Computed values

Task: estimate the the study of adsorption in HSE06+D4 (starting from r²SCAN's structures) result for the (101) face of CaAl2O4 (P2_1/m).
Answer: HSE06+D4 adsorption energy of fluorine 1.195 eV

Task: estimate the r²SCAN result for GdIn3 (Pm-3m).
Answer: V/N 25 Å³/atom

Task: estimate the r²SCAN+U result for the (010) face of LiCo2P5O15 (Pc).
Answer: adsorption energy E_ads of H2O on a surface metal or metalloid cation -1.00 eV, adsorption energy E_ads of NH3 on a surface metal or metalloid cation -1.21 eV and relative energy of adsorption ΔE_ad(H2O) − ΔE_ad(NH3) at a surface metal or metalloid ion 0.20 eV

Q: What does G0W0@r²SCAN (with r²SCAN's spin-orbit coupling added) give for delta-CaTeO3?
A: The calculated min. direct gap (G0W0, incl. SOC) is 5.78 eV and the calculated offset of the smallest direct gap above the band gap in G0W0 with SOC is 0.00 eV.

Task: estimate the r²SCAN result for K2Pb2O3 (I213).
Answer: magnetization M 0.0 μB/atom

Task: estimate the r²SCAN+rVV10 result for NaPrSe2 (R-3m).
Answer: V/N 27 Å³/atom

Q: What does r²SCAN give for the (110) face of Zr3Pd3Sb4 (I-43d) (remark: on (110), nearest to Pd and Zr)?
A: The r²SCAN co-adsorption energy of adjacent CH4 fragments is 0.07 eV.

Task: estimate the r²SCAN result for RbBaAg2Te4 (I4mm).
Answer: density ρ 6.02 g cm⁻³, formation energy with respect to competing phases 0 meV per atom, crystal binding energy relative to isolated atoms 3.07 eV per atom and electronic DOS g(E_F) 0.25 per eV per atom

Task: estimate the r²SCAN+rVV10 result for Li2InAlTe4 (C2).
Answer: E_b (hydrogenic donor) 71.8 meV, donor Bohr radius 12.1 Å and effective static dielectric constant seen by a point charge 8.4

Task: estimate the r²SCAN result for Ca3Ni6Ge2 (Im-3m) (remark: the magnetic order is undecided).
Answer: largest atomic magnetic moment 0.03 μB, spontaneous magnetization 0.03 T and absolute value of the spin polarization at E_F 4 %

Task: estimate the r²SCAN result for Rb2GeSe3 (P-1).
Answer: density ρ 3.81 g cm⁻³ and crystal binding energy relative to isolated atoms 3.19 eV per atom

Q: What does GGA-PBEsol give for the (130) face of V3GaN (Cmcm)?
A: The workfunction is 4.4 eV.

Q: What does r²SCAN give for the (001) surface of Fe14CoGa (Cmmm)?
A: The surface energy per unit area is 2.3 J m⁻².

Q: What does r²SCAN give for D019 Fe3Sn (P6_3/mmc)?
A: The bulk elastic modulus is 116 GPa.

Q: What does r²SCAN+rVV10 give for Sr3In2P4 (Pnnm)?
A: The formation energy per atom is -1.0 eV per atom.

Task: estimate the r²SCAN result for the (10-2) face of Hg12Cd11BeO24 (C2/m).
Answer: surface energy per unit area 0.4 J m⁻²